At the WC level, orthorhombic Ti<sub>2</sub>C (dititanium carbide) (No. 60) (remark: doubtful: it includes the strain energy of another functional's geometry) shows an E<sub>form</sub> of -0.7 eV/atom.
According to HSE06+D3(BJ), trigonal ordered TaMoS<sub>3.5</sub>Se<sub>0.5</sub> (No. 156) has an E<sub>form</sub> of -1.1 eV/atom.
According to DFT-r2SCAN, tetragonal TiNbIn<sub>2</sub> (No. 123) has an E<sub>form</sub> of -0.2 eV/atom.
At the DFT-PBEsol level, monoclinic K<sub>3</sub>BAs<sub>2</sub> (No. 15) shows an E<sub>form</sub> of -0.3 eV/atom.
According to DFT-r2SCAN, hexagonal TaRhCo (No. 194) has an E<sub>form</sub> of -0.3 eV/atom.
According to r2SCAN+SOC, trigonal Ba<sub>2</sub>LaS<sub>3</sub> (No. 164) has an E<sub>form</sub> of -2.4 eV/atom.
At the LAK level, Na2SeS (P63mc) shows an E<sub>form</sub> of -1.0 eV/atom.
At the DFT-HSE06 level, CdAlSiN3 (P21) shows an E<sub>form</sub> of -0.9 eV/atom.